crystal	space group	case	functional	remark	result
NiAl	Pm-3m	step along [1-10] on the (110) surface, unreconstructed, one layer high, from the vicinal (2 2 -1) surface with terraces 5.7 Å wide, lowest-energy edge termination in PBEsol at midway chemical potentials, whose least coordinated atom is Al with 7 neighbours, with 0.5 more Al atoms per period than the crystal and its terraces would have	RPBE on rescaled PBEsol geometries	such dipoles came out smaller than the few measured ones	dipole moment per step-edge period μ$_{step}$ (positive for a work function decrease) 0.183 D
bare W(110)	-	reaction [C2H5O]* + MoCl5 → Cl* + [C2H5O]MoCl4 at a full inhibitor layer of ethanol (bound by EtOH → C2H5O* + ½ H2; 6.7 per nm²), 1.48 nm² cell	optB88-vdW//r2SCAN+rVV10	not checked against measurements; a lower path may exist; from a constrained structure, not a true saddle	ΔE‡ relative to the separated reactants -0.15 eV